Computed values

gas-phase reaction SbMe2(SMe) → SbMe2 + SMe / PBE0-D3(BJ) / initial-state Sb-S bond length for the ligand that is lost 2.423 Å / summed Wiberg-Mayer bond order to the departing ligand 0.93 / relaxed force constant of the breaking bond 181 N/m / atoms-in-molecules (AIM) charge on the leaving ligand in the reactant -0.42 e / electronic dissociation energy to frozen fragments 260 kJ mol⁻¹